{"compound": "trigonal ordered Hf0.5Zr1.5C", "space_group": "P-3m1, #164", "method": "r²SCAN", "density [g/cm³]": 7.69, "energy above the lowest-energy combination of other phases [meV/atom]": 53, "energy of cohesion [eV per atom]": 7.14, "D(EF) [per eV per atom]": 0.55}
{"compound": "monoclinic potassium hexabromotellurate(IV)", "method": "diffusion Monte Carlo on cohesion (with LDA's fixed nodes)", "diffusion Monte Carlo cohesive energy [eV per atom]": 2.53}